Simulation summary

With LAK on r2SCAN geometries, we obtain for an O atom (bonded to 2 In and 1 Ga at 1.86 to 2.17 Å) in amorphous InGaZnO4 (cooled at 3 K/ps) (defect-free, quenched sample 8) (remark: such values missed their lab check; a learned potential made the glass) a C_Q(¹⁷O) of 5.08 MHz.
Calculations on manganese on the lanthanum site (MnLa) in hexagonal La2O3 (N↑ − N↓ equivalent to 4 μB at q = 0 and 5 μB at q = -1) with hybrid DFT (HSE06) (remark: a lower electronic state was found; the carrier changes its orbital on the way; one vibration describes it poorly; the host also self-traps holes; from an extrapolated curve; such barriers missed their lab check, and real ones can be far lower) yield a classical activation energy for hole capture at charge -1, from the CC diagram of 0.05 eV.
Calculations on Sn_2 on Ru(0001)-(2×2)-O (0.25 ML, hcp sites) (lowest-energy 3D or upright configuration) with r2SCAN+rVV10 (remark: the slab's magnetism may be an artefact) yield a minimum intra-cluster Sn-Sn bond length of 2.74 Å, a distance to the nearest surface Ru atom of 2.67 Å, a net atomic charge summed over the cluster, Bader method of 0.43 e, a total Hirshfeld spin moment of the cluster of 1.3 Bohr magnetons and an adhesion energy relative to the free cluster frozen in its supported geometry (positive = bound) of 3.39 eV.
Calculations on initially bare amorphous Al2O3, after replacing 7.2 O per nm² by 2 F each (1.11 nm² cell) with HSE06//r2SCAN+rVV10 (remark: a rebuilt layer, which a real surface needn't reach; one patch of a glass that a learned potential made; the slab may be too thin) yield a ΔE_vac vs. the unmodified surface (referenced to the potential deep in the slab) of 1.11 eV.
With RPBE, we obtain for a single Si adatom on Ta(110) (remark: the same calculation in r2SCAN+rVV10 missed its lab check on barriers) a ΔE_hop, easy direction of 0.751 eV.
With hybrid DFT (HSE06), we obtain for lead on the hafnium site (PbHf) in monoclinic HfO2 (P2_1/c, no. 14) (most favourable atomic arrangement for each defect charge) (remark: not checked against measurements) a (+/0) donor level above the valence band of 0.25 eV, a d(E_T − E_V)/dp, +1/0 level of -5 meV/GPa and a d[E_C − ε(+1/0)]/dP of 5 meV/GPa.
Calculations on a Pt atom (in C8H13Pt; bonded to 3 C, and to 3 Mo of the surface) of the adsorbed product of the step Pt(MeCp)Me3 → Pt(MeCp)Me2* + Me* on bare Mo(110) slab (adsorbate coverage of 0.89 per nm²) with PBEsol ΔSCF on r2SCAN+rVV10 geometries (remark: not checked against measurements; the product may have lower forms; less sure for a transition metal in a compound) yield a core-level Pt 4f7/2 binding-energy shift (relative to Pt bonded to 8 C in gaseous Pt(MeCp)Me3, after adding the adsorbate-free surface's work function) of -1.94 eV.
With PBEsol (partly with r2SCAN force constants) + T-matrix and Boltzmann transport, we obtain for substitutional rhodium (RhSi) in Si (1E20 defects/cc, defect charge +1, free-carrier scattering off) (remark: the same calculation in r2SCAN missed its lab check on dopants that give free carriers; from a small supercell, whose images affect the defect strongly) a lattice thermal conductivity (T = 300 K, boundary mean free path Λ_b = 20 nm) of 11.7 W/m·K, a lattice thermal conductivity (T = 300 K, boundary mean free path Λ_b = 100 nm) of 21.6 W/m·K and a lattice thermal conductivity (T = 300 K, boundary mean free path Λ_b = 1000 nm) of 33.5 W/m·K.